DFT results

We ran r²SCAN on cubic NbTi(110) [Pm-3m] (4.6 Å film) and found that its mean distance to the nearest neighbour is 2.607 Å, its distance between the film's outermost nuclei is 2.137 Å and its shortest distance between two atoms is 2.607 Å.
When tetragonal Cu6Pd2Au3Pt [I4mm] is calculated with PET-OMat-S (machine-learned potential), the transverse speed of sound in a polycrystal is 1.785 km/s and the elastic Debye temperature is 247.2 K.